formula & symmetry & method & total magnetic moment per atom [μB per atom] \\
\hline
Hg$_2$CdZnSe$_4$ & #121 & r2SCAN+rVV10 & 0.00 \\